Y2RuPtC (P4/mmm)
functional: r2SCAN
Re εr at 633 nm wavelength: -3.5
imaginary part of the dielectric constant at a wavelength of 633 nm: 9.3

ScZrPd₆ (P4/mmm, no. 123)
functional: r2SCAN
Re εr at 633 nm wavelength: 33
imaginary part of the dielectric constant at a wavelength of 633 nm: 36

ZrPdGe (Pnma, no. 62)
functional: r2SCAN
Re εr at 633 nm wavelength: 4.1
imaginary part of the dielectric constant at a wavelength of 633 nm: 23

YAgInSn (Pmmm, no. 47)
functional: r2SCAN
Re εr at 633 nm wavelength: -13
imaginary part of the dielectric constant at a wavelength of 633 nm: 25

HgBiSb (I4mm, no. 107)
functional: r²SCAN+rVV10
Re εr at 633 nm wavelength: -17
imaginary part of the dielectric constant at a wavelength of 633 nm: 25

Ca3MgAg (P21/m)
functional: r2SCAN
Re εr at 633 nm wavelength: -11
imaginary part of the dielectric constant at a wavelength of 633 nm: 5.5

YCo2Si2 (I4/mmm)
functional: r2SCAN
Re εr at 633 nm wavelength: -2.7
imaginary part of the dielectric constant at a wavelength of 633 nm: 14

LaNiOs (Imma)
functional: r2SCAN
Re εr at 633 nm wavelength: 0.22
imaginary part of the dielectric constant at a wavelength of 633 nm: 26

CaAgP (P6̄2m, no. 189)
functional: r2SCAN
Re εr at 633 nm wavelength: 14
imaginary part of the dielectric constant at a wavelength of 633 nm: 5.4

La₃Rh₈Au (R3̄m, no. 166)
functional: r2SCAN
Re εr at 633 nm wavelength: -11
imaginary part of the dielectric constant at a wavelength of 633 nm: 29

CaCu₃Ga₅ (Cmcm, no. 63)
functional: r2SCAN
Re εr at 633 nm wavelength: -9.3
imaginary part of the dielectric constant at a wavelength of 633 nm: 30

ScNiIn2 (I4/mmm)
functional: r2SCAN
Re εr at 633 nm wavelength: -5.5
imaginary part of the dielectric constant at a wavelength of 633 nm: 21